monoclinic Sr7HgTa32O88 (space group No. 5) was studied in r2SCAN, where its mean atomic volume equals 13.1 A^3/atom.